Computed values

According to r²SCAN+rVV10, K₂SiP₂ in #72 has a change of the mean refractive index with pressure of 11.93 10⁻³ per GPa, a largest stress-optic coefficient of 28.5 per TPa, a largest acousto-optic figure of merit for longitudinal sound of 17.96 10⁻¹⁵ s³/kg and a largest Brillouin figure n⁷p²/ρv of 976.4 10⁻⁹ m² s/kg. At the r²SCAN+rVV10 level, BiPtH in #187 shows a volume of 15.6 Å³/atom.